DFT results

Q: What does optB88-vdW//rev-vdW-DF2 give for the elementary step *Al(N(CH<sub>3</sub>)<sub>2</sub>)2 → *Al(N(CH<sub>3</sub>)<sub>2</sub>) + *N(CH<sub>3</sub>)<sub>2</sub> over the Al–Ir-terminated IrAl (110) facet (remark: the same calculation in rev-vdW-DF2 missed its lab check)?
A: The activation barrier relative to the adsorbed reactant is 1.06 eV.

Task: estimate the binary-encounter-Bethe (BEB) theory on Hartree-Fock orbitals with an ωB97M-V threshold result for gaseous ZrCp(NH2)2 (name: diamido(cyclopentadienyl)zirconium) (remark: not checked against measurements; Hartree-Fock's electronic state may differ from DFT's).
Answer: peak electron-impact TICS 21.1 Å² and electron ionization (EI) cross-section peak energy 72 eV

Task: estimate the HSE result for a-InGaZnO<sub>4</sub> with interstitial H (mean over 10 sites with 2 Zn around the site, Fermi level at the conduction band minimum, against ½H2) (remark: a learned potential made the glass; not checked against measurements).
Answer: DFE in charge state -1 (hydride only in charge state -1) 1.15 eV

Q: What does r2SCAN+rVV10 give for a free-standing (001) film of 5 cation layers cut from polar orthorhombic (Pca21) HfO2 (polar axis c, bare, faces named by its polarization as cut) (remark: not checked against measurements; the film left that phase as it relaxed, and what it became depends on the search)?
A: The mean bond distance from O to its 2 nearest-neighbor cations at the surface the polarization points away from is 2.01 Å, the Bader charge averaged over O atoms bound to 2 cations on the face with negative polarization charge is -1.27 e, the mean bond distance from O to its 3 nearest-neighbor cations at the surface the polarization points away from is 2.08 Å and the Bader charge averaged over O atoms bound to 3 cations on the face with negative polarization charge is -1.31 e.

Q: What does r2SCAN + SOC give for Zr<sub>2</sub>Ga (#140) (geometry optimized at the r²SCAN level)?
A: The areal ballistic conductance for transport normal to the (001) plane is 0.668 ×10¹⁵ S/m², the areal ballistic conductance for transport normal to the (100) plane is 0.519 ×10¹⁵ S/m², the areal ballistic conductance for transport normal to the (110) plane is 0.511 ×10¹⁵ S/m², the areal ballistic conductance for transport normal to the (101) plane is 0.678 ×10¹⁵ S/m² and the areal ballistic conductance for transport normal to the (111) plane is 0.644 ×10¹⁵ S/m².

Q: What does harmonic transition-state theory on RPBE//rev-vdW-DF2 give for Mo(NH<sub>2</sub>)F* dissociation to Mo(NH<sub>2</sub>)* and F* on the Mo/N termination of β-Mo<sub>2</sub>N(001) (remark: the program warned about an electronic state)?
A: The log10 of the forward rate constant in s⁻¹ at 200 °C is 1.1, the log10 of the forward rate constant in s⁻¹ at 300 °C is 3.2, the log10 of the forward rate constant in s⁻¹ at 400 °C is 4.7 and the log10 of the reverse rate constant in s⁻¹ at 300 °C, per site at unit coverages is 9.7.

Task: estimate the LDA on r2SCAN geometries result for the (111) ISF in AlAs (#216) (2% biaxial tensile strain in the plane) (remark: not checked against measurements).
Answer: planar fault energy 30.1 mJ/m²

Task: estimate the PBE0-D3(BJ)/SMD//B3LYP-D4 with no outer waters result for the aqueous conversion of [VOF4(H2O)]⁻ (distorted octahedral, singlet) to [VOF4]⁻ (square pyramidal, singlet) (H₂O(l) used to balance the equation) (remark: not checked against measurements).
Answer: standard Gibbs energy difference (products − reactants) at 25 °C -11.9 kJ mol⁻¹

Task: estimate the r2SCAN+rVV10 result for tetragonal (P42/nmc) ZrO2 with Y on 6.25% of the cation sites, Ga on 6.25% of the cation sites and compensating vacancies on 3.12% of the O sites (stress-free, one quasi-random Zr28Y2Ga2O62 cell) (remark: this method missed its lab check).
Answer: direction-averaged clamped-strain static permittivity 30.6, lowest principal low-frequency permittivity at constant strain, electronic plus ionic 27.3, intermediate principal component of the static permittivity tensor (clamped) 29.1 and largest principal static dielectric constant at fixed strain 35.5

Q: What does scalar-relativistic LDA give for an isolated neutral Zn–Pd atom pair (lowest-energy state found, with respect to the isolated atoms) (remark: not checked against measurements)?
A: The pair interaction energy at an interatomic distance of 1.3 Å is 34.91 eV, the pair interaction energy at an interatomic distance of 1.4 Å is 20.98 eV, the pair interaction energy at an interatomic distance of 1.5 Å is 12.13 eV, the pair interaction energy at an interatomic distance of 1.6 Å is 6.522 eV, the pair interaction energy at an interatomic distance of 1.8 Å is 0.802 eV and the pair interaction energy at an interatomic distance of 2 Å is -1.265 eV.

Q: What does r²SCAN give for Al on Si's site next to C on Si's site in diamond cubic Si (Fd-3m) (charge -1) (remark: such values missed their lab check; one k-point can split like atoms by about 0.3 eV; the frozen core may make Si's shifts 10 to 20% too large)?
A: The initial-state Si 2p BE shift vs. the perfect crystal (avg. of 3 atoms, 2.5 Å from defect center) is 0.30 eV, the initial-state Si 2p BE shift vs. the perfect crystal (avg. of 3 atoms, 3.1 Å from defect center) is -0.79 eV, the initial-state Si 2p BE shift vs. the perfect crystal (avg. of 5 atoms, 3.8 Å from defect center) is -0.20 eV, the initial-state Si 2p BE shift vs. the perfect crystal (avg. of 5 atoms, 4.1 Å from defect center) is -0.38 eV and the initial-state Si 2p BE shift vs. the perfect crystal (avg. of 3 atoms, 4.5 Å from defect center) is -0.23 eV.

Q: What does r2SCAN with HSE06 band edges give for Ge on Pb's site in tetragonal PbTiO3 (P4mm) (remark: a charge may not be stable)?
A: The ZPL position for electron capture by a center of charge +1 is 2.11 eV, the E<sub>rel</sub> (e⁻ capture at q = +1) is 1.27 eV, the average phonon energy for electron capture in charge state +1 is 55 meV, the Huang–Rhys factor S (lower bound, electron capture, q = +1) is 23.0, the classical CC-diagram barrier to nonradiative electron trapping by a defect of charge +1 is 0.14 eV and the free-to-bound emission linewidth at 300 K (electron capture in charge state +1) is 0.70 eV.